{"formula": "isolated Re_ad on θ-TaN(0001) (clean, Ta termination)", "case": "unreacted adsorbed state", "xc": "DFT-PBEsol", "remark": "the same calculation in r2SCAN+rVV10 missed its lab check", "binding energy against the free atom (positive if bound) [eV]": 7.62}